{"compound": "As6Ba3Fe4Li2", "space_group": "Immm, #71", "method": "r2SCAN+DMFT at 600 K with no U on the anions and a fixed double counting, paramagnetic, from the conductivity under 0.5 eV", "remark": "as a metal, which may be false", "plasma energy from the DMFT conductivity integrated up to 0.5 eV [eV]": 2.77}
{"compound": "BiNb3NiO13Pb3", "space_group": "Cc, #9", "system": "temperature: 300", "method": "Boltzmann equation in PET-OMat, on a structure that the potential relaxed and DFT didn't", "mean phonon thermal conductivity κ_ph at 300 K from the Peierls-Boltzmann equation with a learned interatomic potential [W/m-K]": 0.92, "phonon thermal conductivity in the direction of highest conductivity at 300 K from Boltzmann transport calculations with an ML potential [W/m-K]": 1.01, "lattice thermal conductivity along the least conductive direction at 300 K (BTE, machine-learned potential) [W/m-K]": 0.81, "highest-to-lowest directional ratio of lattice thermal conductivity κ_l at 300 K obtained by solving the BTE with a machine learning potential (MLP)": 1.25, "average lattice thermal conductivity without isotope scattering at 300 K from the Boltzmann transport equation with a machine-learned interatomic potential [W/m-K]": 0.92, "mean frequency-normalised phonon linewidth at 300 K from MLIP-based Boltzmann transport [%]": 5.37}
{"compound": "boron trifluoride (BF3)", "space_group": "Pm-3m, #221", "method": "DFT-r2SCAN", "shear modulus μ [GPa]": 125, "Young's modulus [GPa]": 311}
{"compound": "AlGa2LaOP4Zn", "space_group": "P3m1, #156", "method": "DFT-HSE06", "computed VBM–CBM gap [eV]": 1.8}
{"compound": "GeNi2Sr", "space_group": "Pmmn, #59", "method": "DFT-r2SCAN", "shear modulus μ [GPa]": 31, "Young's modulus [GPa]": 81}
{"compound": "Ge4O4Se5SiTe", "space_group": "C2, #5", "method": "DFT-r2SCAN", "shear modulus μ [GPa]": 10, "Young's modulus [GPa]": 24}
{"compound": "NTe3Y3", "space_group": "P2_1/c, #14", "method": "r2SCAN+rVV10", "computed VBM–CBM gap [eV]": 1.4}
{"compound": "ScSbO4", "space_group": "Cmmm", "system": "temperature: 300", "method": "DFT-r2SCAN", "highest principal lattice thermal conductivity (LTC) at 300 K from an r2SCAN phonon BTE calculation [W/m-K]": 52.30, "mean κ_lat at 300 K with no phonon–isotope scattering (r2SCAN phonon BTE) [W/m-K]": 34.52, "four-phonon scattering rate of heat-carrying phonons normalized to their total rate at 300 K (Boltzmann equation, r2SCAN functional) [%]": 4.0, "thermal-conductivity-weighted median phonon mean free path at 300 K from r2SCAN BTE calculations [nm]": 65.9, "lattice thermal conductivity along the a axis at 300 K from the Boltzmann transport equation with r2SCAN [W/m-K]": 20.08, "κ_lat,b (300 K, BTE, r2SCAN) [W/m-K]": 30.60}
{"compound": "Al2SeSi", "space_group": "I-42d, #122", "method": "DFT-HSE06", "p-type Fermi surface complexity factor calculated with the HSE06 hybrid functional": 6.6, "m_h* in the lightest direction (HSE06) [m_0]": 0.54, "HSE06 hole effective mass along the heaviest direction [m_0]": 0.82, "smallest HSE06 direct gap between the top two valence bands near the band edge [eV]": 0.03, "assured HSE06 complexity factor for holes": 2.0, "assured hole density-of-states effective mass (HSE06) [m_0]": 1.51}
{"compound": "HfPt2S4", "space_group": "I4_1/a, #88", "method": "r2SCAN+rVV10", "magnetization M [μB per atom]": 0.0}
{"compound": "AuRbTe2Zn", "space_group": "Pbcm, #57", "method": "DFT-HSE06", "formation energy from the elements [eV per atom]": -0.7}
{"compound": "Hf5BN4", "space_group": "I4/m", "method": "DFT-r2SCAN", "shear modulus μ [GPa]": 181, "Young's modulus [GPa]": 439}